Calculated properties

DFT-LDA run on Co5Ni (P2/m), (001) surface, 18.0 Å film (remark: doubtful: it includes the strain energy of another functional's geometry) finished: surface energy = 2.82 J/m^2
BLYP run on (010) ordered Ni₂Ge₀.₅Si₀.₅ surface (Pmn2₁), 10.0 Å film (remark: doubtful: it includes the strain energy of another functional's geometry) finished: surface energy = 1.12 J/m^2
DFT-LDA run on sodium bisulfide (NaHS) (P2₁/m), (110) surface plane, 8.7 Å film finished: surface energy = 0.23 J/m^2
DFT (PBE) run on (112̄0) CdHgS₃Zn surface (P3m1), 6.0 Å film (remark: doubtful: it includes the strain energy of another functional's geometry) finished: surface energy = 0.29 J/m^2
DFT (PBEsol) run on (010) Al₃Cu surface (R3̄m), 8.4 Å film finished: surface energy = 1.14 J/m^2
DFT (PBEsol) run on (112̄0) trigonal LN surface, 5.1 Å film finished: surface energy = 0.95 J/m^2
DFT (PBEsol) run on Ni3Al4 (C2/m), (001) surface, 9.1 Å film finished: surface energy = 1.63 J/m^2
DFT-LDA run on (100) B₂CoW₂ surface (Immm), 9.5 Å film (remark: doubtful: it includes the strain energy of another functional's geometry) finished: surface energy = 4.37 J/m^2
WC run on (110) CaC2-type barium dioxide surface, 16.0 Å film (remark: doubtful: it includes the strain energy of another functional's geometry) finished: surface energy = 0.43 J/m^2
SevenNet-0 (machine-learned potential) run on (100) AsCrP surface (C2/m), 14.6 Å film finished: surface energy = 1.05 J/m^2
EAM (force field) run on (101) PtW surface (P4/mmm), 11.4 Å film finished: surface energy = 2.04 J/m^2
WC run on Zr3Al (P63/mmc), (0001) surface, 5.0 Å film (remark: doubtful: it includes the strain energy of another functional's geometry) finished: surface energy = 1.78 J/m^2
DFT (PBE) run on (112̄0) AlN₄Ti₃ surface (P3m1), 8.0 Å film (remark: doubtful: it includes the strain energy of another functional's geometry) finished: surface energy = 1.51 J/m^2
DFT (PBE) run on (100) GeSc₂SeTe₃ surface (Imm2), 8.7 Å film finished: surface energy = 0.16 J/m^2
DFT (PBEsol) run on (001) C49-titanium disilicide surface, 3.6 Å film finished: surface energy = 1.95 J/m^2
CHGNet 0.3.0 (machine-learned potential) run on (010) HfPdSi surface (Pnma), 7.7 Å film finished: surface energy = 1.25 J/m^2